Computed values

Calculations on Mg₄HgZnTe₆ (space group P3m1) with B3LYP yield a theoretical band gap of 1.67 eV. Calculations on Ga₅N₂P₂As (space group R3m) with r²SCAN yield a density of 5.023 g/cm3, an average nearest-neighbor distance of 2.141 Å, a length of lattice vector a of 3.628 Å and a mean radius of the first coordination shell around the gallium site of 2.223 Å. Calculations on BaSr₂Cu₆Al₃ (space group C2/m) with r²SCAN yield a largest normal-mode wavenumber at the simulation cell's Brillouin-zone center of 322.6 1/cm and a ΔE_mix vs. R-3m BaCu₂Al and R-3m SrCu₂Al of 3.593 meV atom⁻¹. Calculations on TlZnRhI₆ (space group P312) with r2SCAN-L yield an electron effective mass of 0.82 m_0. With HSEsol, we obtain for Pd₃FeCu₂ (space group P4/mmm) a net magnetic moment μ of 0.70 μB per atom. Calculations on Y3InC (space group Pm-3m) with GGA-PBEsol yield a speed of sound (longitudinal, polycrystalline) of 5.530 km/s, a vt (polycrystal) of 3.446 km/s and a Debye temperature derived from elastic moduli of 397.3 K. With RPA@r2SCAN, we obtain for HfTiNi₃W (space group R3m) a heat of formation of -0.17 eV/atom. With r2SCAN+rVV10+SOC, we obtain for PbZn3Se4 (space group P-43m) an electron effective mass of 0.24 m_0. With GGA-PBEsol, we obtain for ScTaGa (space group P4/nmm) a Voigt–Reuss–Hill shear modulus of 31.91 GPa, a VRH-averaged elastic modulus E of 87.49 GPa, a stiffness matrix element C11 of 143.5 GPa, a stiffness matrix element C12 of 142.0 GPa, a stiffness matrix element C13 of 57.49 GPa and a stiffness matrix element C33 of 215.1 GPa. With PET-OMAD-S (machine-learned potential), we obtain for SrAl₂Te₄ (space group P4/nbm) (-3% biaxial strain in the (110) plane) an E_strain of 12.10 meV atom⁻¹ and a direction-averaged in-plane stress σip (positive for tension) of -2.127 GPa. With DFT-LDA, we obtain for Cd3Ag (space group Cmmm) a softest optical mode frequency at q = 0 (negative if unstable) of 66.97 1/cm. Calculations on MgZn₅S₄Se₂ (space group P3m1) with DFT-LDA yield a theoretical direct band gap of 1.429 eV. With r²SCAN, we obtain for WRu₂Ir (space group P4/mmm) a heat of formation of -0.18 eV/atom. Calculations on YHfCu₂ (space group P4/mmm) (on the lattice of YHfZn2) with MS-B86bl yield a density of electronic states g(E) within roughly 0.2 eV on either side of the Fermi level of 1.066 states/eV per atom and a mean Fermi velocity ⟨vF⟩ of 2.600 10⁵ m/s. Calculations on 211 MAX phase Zr₂AlC with r²SCAN yield a phonon-limited basal-plane resistivity at 300 K of 16.84 uOhm cm, a phonon-limited resistivity along the c axis at 300 K of 76.84 uOhm cm, an electron-phonon interaction constant lambda of 0.296 and an electron mean free path λ (300 K) of 8.692 nm. Calculations on Pd (-0.8% biaxial strain in the (110) plane) with WC yield a density of electronic states g(E) within roughly 0.2 eV on either side of the Fermi level of 2.261 states/eV per atom, a mean Fermi velocity ⟨vF⟩ of 2.918 10⁵ m/s, a direction-averaged Drude plasma frequency of 7.325 eV and a ρ0λ averaged over transport directions of 4.148 10⁻¹⁶ Ω m². Experimentally, unstrained Pd (Fm-3m) has a plasma energy of 5.5 eV.